Within r²SCAN, C at an asymmetric GB (misorientation angle 22°, planes (10 -9 -1 7)/(5 -11 6 7)) in Ru (hcp) (lowest arrangement found, 1.69 solute atoms per nm²) (remark: the solute changed the boundary's structure) is found to have a min. C-Ru interatomic distance, d_min of 2.02 Å, a mean QTAIM charge of the C solute atoms of -0.79 e and an average volume of Voronoi cells centered on C solute atoms of 9.9 Å³.